Simulation summary

DFT (PBEsol) predicts that KScTe<sub>2</sub> (No. 194) has a Debye temperature from elastic constants of 217.2 K.
PET-OMAD-S (machine-learned potential) predicts that Si7C3 (Cm) has a Debye temperature from elastic constants of 700.0 K.
DFT (PBEsol) gives MgCuSe<sub>2</sub> (No. 187) a Debye temperature from elastic constants of 209.9 K.
r2SCAN meta-GGA gives Ta<sub>2</sub>Mo<sub>5</sub> (No. 12) a Debye temperature from elastic constants of 396.2 K.
GFN1-xTB (tight binding) gives InGa5P6 (Pmm2) a Debye temperature from elastic constants of 358.7 K.
DFT (PBEsol) predicts that ZrNiSi3 (P2/m) has a Debye temperature from elastic constants of 577.4 K.
r2SCAN meta-GGA gives BiSbTe (No. 62) a Debye temperature from elastic constants of 141.6 K.
MACE-MPA-0 (machine-learned potential) predicts that InAl<sub>3</sub>PSb<sub>3</sub> (No. 25) has a Debye temperature from elastic constants of 261.3 K.
r2SCAN+D3(BJ) gives SrIn2O4 (I4/mmm) a Debye temperature from elastic constants of 408.9 K.
DFT (PBEsol) gives ordered Ba<sub>0.5</sub>Sr<sub>0.5</sub>In (No. 160) a Debye temperature from elastic constants of 154.9 K.
DFT (PBEsol) gives IrHgS<sub>4</sub> (No. 10) a Debye temperature from elastic constants of 251.5 K.
DFT (PBEsol) predicts that orthorhombic VCrAs₂ (#26) has a Debye temperature from elastic constants of 503.6 K.